Formula & Symmetry & Functional & Hubbard-I promotion energy of an f electron into empty conduction states [eV] \\
\hline
Sm8Si4O14Te5Se & I41/amd & PBEsol & 7.2 \\
C-type Sm$_{2}$O$_{3}$ & - & PBEsol & 6.6 \\
orthorhombic TmGa₂Te₃ & Immm, No. 71 & PBEsol & 5.6 \\